When ScBO in #164 is calculated with r²SCAN+rVV10, the magnetic moment per atom is 0.00 μB/atom. When the Hf₃CsTe₃ (112̄0) surface in #176 is calculated with r²SCAN+rVV10, the WF is 3.55 eV. When LuP₂O₂N₃ in #14 is calculated with HSE06 hybrid DFT, the calculated direct band gap is 5.24 eV. When Rb₂NO₂Br in #26 is calculated with derived from HSE06+D3, and from the study of self-trapping (r²SCAN, with the carrier's self-interaction removed), with any spin-orbit correction, the calculated separation of the self-trapped hole level from the CBM (any SOC correction included in the gap) is 1.15 eV. We ran r2SCAN meta-GGA on Rb2Cd2O3 in C2/m and found that its formation enthalpy is -1.24 eV/atom. When OsTi₁₅Mg₁₆O₄₈ in #146 is calculated with r2SCAN meta-GGA (remark: the magnetic order is undecided), the maximum magnetic moment on an individual atom is 0.91 Bohr magnetons, the μ_0M is 0.03 T and the energy of the lowest non-ferromagnetic order relative to the ferromagnetic state is 0.0 meV per magnetic atom. When Cd₂₆AgSe₂₆At in #216 is calculated with HSEsol, the density is 5.76 g/cc and the ΔE vs. competing phases is 17 meV/atom. When Hg₇TiMg₈ in #139 is calculated with r2SCAN meta-GGA, the atomic volume is 20.5 Å3/atom. When Mo₃Hf₂C₅ in #194 is calculated with r2SCAN meta-GGA, the incompressibility is 308 GPa. When Hf₃MnSe₇ in #147 is calculated with r²SCAN+rVV10, the modulus of rigidity (G) is 30 GPa and the tensile modulus is 72 GPa. When the Ga₂InZnAs₃Te (110) surface in #36 (against: TiO2) is calculated with band alignment (HSE06, as a correction to r²SCAN+rVV10), the HSE06 conduction band minimum of the most stable surface referenced to the rutile TiO₂ CBM is 0.98 eV, the hole barrier height from rutile TiO₂ (HSE06) is -3.19 eV and the HSE06 minimum band offset relative to rutile TiO₂ is -3.19 eV. We ran HSE06 with spin-orbit coupling where it matters, averaged at 300 K, over all directions on ordered MgBe₃Te₁.₅Se₂.₅ in #6 (carriers: holes) and found that its avg. m_h* at the HSE06 level is 0.55 m0.